DFT results

| Crystal | Symmetry | Case | Theory | Remark | Result |
|---|---|---|---|---|---|
| SrMgO2 | #62 | - | PBEsol | - | mean atomic volume 13.1 Å³/atom |
| Zr6CN5 | #12 | - | optB86b-vdW | doubtful: it includes the strain energy of another functional's geometry | E_form -1.85 eV/atom |
| Mg2Mn2N | #123 | neutral V_Mn (10-fold site), 30-atom simulation cell | vdW-DF2 | not the ground state | DOS near EF (about ±0.4 eV) 0.659 states/eV per atom; DOS spin polarization near EF -32.41 %; total magnetic moment per cell 28.59 μB; maximum atom-resolved spin moment 3.798 μB |
| alpha′-gallium sesquisulfide | #9 | (010) slab, 12.8 Å thick | PBEsol | - | mean nearest-neighbour distance 2.262 angstrom; film thickness measured between the outermost atomic centers 11.44 angstrom; min. internuclear distance 2.178 angstrom |
| In2AlP3 | #9 | - | HSE06@PBE | - | calculated band gap 2.17 eV |
| Ba3BPO3 | P63/mmc | Ge substituting for P, 1 in 6 | r2SCAN | - | a-axis length 5.536 angstrom; cell parameter along the c axis 13.57 angstrom; avg. dopant–NN distance (8 neighbors) 3.493 angstrom; volume change per atom 0.469 % |
| SnSi2Ge3 | #156 | - | PBEsol | - | c44 39.81 GPa |
| ordered NiGe0.5Si0.5 | #11 | (001) slab, 17.0 Å thick | PBE | - | DOS near EF (about ±0.2 eV) 0.348 states/eV per atom |
| AgCuAl2 | #160 | (11-20) slab, 7.2 Å thick | PBE | - | mean nearest-neighbour distance 2.586 angstrom; film thickness measured between the outermost atomic centers 5.859 angstrom; min. internuclear distance 2.447 angstrom |
| Ge4N4OS | #8 | - | LDA | - | calculated maximum gap around the Fermi energy 2.578 eV; calculated energy separation between the highest filled and lowest empty states 2.578 eV |
| HfReSi | P31m | - | PBEsol | - | DOS near EF (about ±0.4 eV) 0.283 states/eV per atom |
| TiRuO4 | #65 | (100) slab, 6.5 Å thick | PBEsol | - | DOS near EF (about ±0.2 eV) 0.685 states/eV per atom; DOS spin polarization near EF -3.75 % |
| LaGdO2S | #156 | - | SevenNet-0 (machine-learned potential) | - | bulk modulus K 103 GPa |
| InGaAl2N4 | Pm | Mg substituting for Ga, 1 in 4 | PBEsol | - | substitution energy 1.17 eV |
| LiPt6Pd | #123 | neutral B_i, 32-atom simulation cell | PBE | - | largest host-atom relaxation distance 0.135 angstrom |
| bcc Fe | Im-3m | Ru substituting for Fe, 1 in 32 | PBE | - | DOS near EF (about ±0.4 eV) 0.943 states/eV per atom; DOS spin polarization near EF 27.95 %; total magnetic moment per cell 66.86 μB; maximum atom-resolved spin moment 2.217 μB |
| rhombohedral indium monoselenide | - | free-standing 2D crystal, 2L | PBE+D3(BJ) | - | energy of cleavage 0.31 J/m² |
| InGaS3 | #161 | (11-20) slab, 9.7 Å thick | PET-OMat-S (machine-learned potential) | - | surface energy per unit area 0.23 J/m² |
| RuCo2 | #164 | (0001) slab, 6.2 Å thick | PBE | doubtful | DOS near EF (about ±0.2 eV) 1.671 states/eV per atom |
| Nb2WVO8 | #35 | - | PBEsol | not the ground state | calculated band gap 0.00 eV |
| SrAuSi3 | #107 | +0.75% biaxial strain in the (001) plane, indexed on the ordered cell | r2SCAN+D3(BJ) | - | DOS near EF (about ±0.4 eV) 0.250 states/eV per atom |
| ZnSiN2 (zinc silicon nitride) | #156 | (11-20) slab, 9.1 Å thick | optB88-vdW | - | electron affinity χ 4.32 eV |
| WC-type niobium mononitride | - | (11-20) slab, 10.2 Å thick | PW91 | doubtful: it includes the strain energy of another functional's geometry | surface energy per unit area 3.04 J/m² |
| W2V2S7Se | #6 | Fe_V (next to 6 S), 1 in every 4 substituted | PBE+D3(BJ) | - | a-axis length 5.461 angstrom; b-axis lattice constant 3.155 angstrom; cell parameter along the c axis 11.91 angstrom; avg. dopant–NN distance (6 neighbors) 2.306 angstrom; volume change per atom -0.788 % |